| Formula | Space group | Functional | Result |
|---|---|---|---|
| CoTeS | P3m1 | r2SCAN+rVV10 | mean Bader basin volume (Co) 10.4 Å³; mean Bader basin volume (Te) 25.6 Å³; mean Bader basin volume (S) 20.1 Å³ |
| Co1 Ga1 Nb1 Rh1 | F-43m, No. 216 | r²SCAN | mean Bader basin volume (Nb) 13.1 Å³; mean Bader basin volume (Co) 12.7 Å³; mean Bader basin volume (Rh) 18.0 Å³; mean Bader basin volume (Ga) 13.0 Å³ |
| In1 La1 Po2 | Amm2, No. 38 | r2SCAN+rVV10 | mean Bader basin volume (La) 24.0 Å³; mean Bader basin volume (In) 25.5 Å³; mean Bader basin volume (Po) 41.4 Å³ |
| Na3 Np3 Pu1 S8 | R-3m, No. 166 | r²SCAN | mean Bader basin volume (Na) 9.7 Å³; mean Bader basin volume (Np) 20.7 Å³; mean Bader basin volume (Pu) 19.5 Å³; mean Bader basin volume (S) 33.3 Å³ |